Simulation summary

MnTe in F-43m; r2SCAN+rVV10; Mn–Te nearest-neighbor distance 2.72 Å